Calculated properties

Q: What does r²SCAN+U give for MnO (space group P63/mmc)?
A: The modulus of elasticity in shear is 58 GPa and the elastic modulus (E) is 156 GPa.
Experimentally, MnO (cubic, Fm-3m) has a Young's modulus of 173 GPa (293 K, polycrystal average from single-crystal data). Experimentally, MnO (manganosite, Fm-3m) has a shear modulus of 68.3 GPa (298 K).

Task: estimate the r²SCAN result for CuAl3Te5 (space group P1).
Answer: modulus of elasticity in shear 22 GPa and elastic modulus (E) 55 GPa

Q: What does r²SCAN+U give for cubic AgFe5O8 (space group #212)?
A: The modulus of elasticity in shear is 64 GPa and the elastic modulus (E) is 173 GPa.

Q: What does r²SCAN+U give for monoclinic Li2NiFe2O5 (space group #15)?
A: The modulus of elasticity in shear is 99 GPa and the elastic modulus (E) is 245 GPa.

Q: What does r²SCAN give for monoclinic Mg3Fe13V8O32 (space group #12)?
A: The modulus of elasticity in shear is 75 GPa and the elastic modulus (E) is 198 GPa.

Task: estimate the r²SCAN+U result for orthorhombic CrV2O2F4 (space group #31).
Answer: modulus of elasticity in shear 59 GPa and elastic modulus (E) 156 GPa

Task: estimate the r²SCAN+rVV10 result for monoclinic Pb5SnO8 (space group #10).
Answer: modulus of elasticity in shear 14 GPa and elastic modulus (E) 38 GPa

Task: estimate the PBEsol result for Ti3BO (space group Pnma).
Answer: modulus of elasticity in shear 134 GPa and elastic modulus (E) 332 GPa

Task: estimate the r²SCAN+U result for Li4FeRh5O11 (space group P63/mmc).
Answer: modulus of elasticity in shear 56 GPa and elastic modulus (E) 150 GPa

Task: estimate the r²SCAN result for rhombohedral HfTi2C2 (space group #166).
Answer: modulus of elasticity in shear 50 GPa and elastic modulus (E) 136 GPa

Q: What does r²SCAN give for NaSbF6 (space group R-3)?
A: The modulus of elasticity in shear is 10 GPa and the elastic modulus (E) is 21 GPa.

Task: estimate the r²SCAN+U result for orthorhombic Co2MnO3 (space group #44).
Answer: modulus of elasticity in shear 33 GPa and elastic modulus (E) 91 GPa